DFT results

Compound; System; Theory; Remark; Lower limit of the log10 uptake rate ratio (Cl-terminated SiGe to SiO2) at 400 °C; Lower limit of the log10 uptake rate ratio (Cl-terminated SiGe to SiO2) at 500 °C; Lower limit of the log10 uptake rate ratio (Cl-terminated SiGe to SiO2) at 600 °C; Upper limit of log10 uptake-rate selectivity for Cl-terminated SiGe over SiO2 at 400 °C; Upper limit of log10 uptake-rate selectivity for Cl-terminated SiGe over SiO2 at 500 °C; Upper limit of log10 uptake-rate selectivity for Cl-terminated SiGe over SiO2 at 600 °C
Si0.5Ge0.5(100)-(2×1), with one Cl on each dimer atom versus amorphous SiO2 with 4.1 OH per nm²; initial uptake of BCl3 with no inhibitor, precursor at 10 Pa; transition-state theory on r2SCAN+rVV10 (no better than guessing on published processes); "this method missed its lab check on sticking probabilities; first steps on ideal surfaces, not a film's selectivity; one patch of a glass that a learned potential made; the limits are for a further step that takes 1 s or no time; the slab has a lower form; this approach missed its lab check on selectivity"; -24.1; -22.8; -21.7; -16.5; -14.4; -12.7